Calculated properties

When N on O's site next to Nb on Hf's site in monoclinic HfO2 [P21/c] (charge 0, on the O site with 4 Hf at 2.14 to 2.25 Å, atom: Nb with 1 N at 1.94 Å and 6 O at 1.98 to 2.24 Å, part of the defect) is calculated with PBEsol ΔSCF on r²SCAN geometries (remark: such values missed their lab check, which had only other elements), the Nb 3d core-level binding energy shift relative to substitutional Nb on the Hf site in charge state +1 is -0.91 eV. We ran HSE06 ΔSCF on r²SCAN geometries on the Nb-N pair ($\mathrm{Nb_{Mo}}$–$\mathrm{N_{S}}$) in molybdenite (moly disulfide) [No. 194] (2H polytype, at the measured lattice, charge 0, atom: Nb with 1 N at 2.02 Å and 5 S at 2.46 to 2.49 Å, part of the defect) (remark: such values missed their lab check, which had only other elements) and found that its Nb 3d core-level binding energy shift relative to substitutional Nb on the Mo site in charge state -1 is 0.52 eV.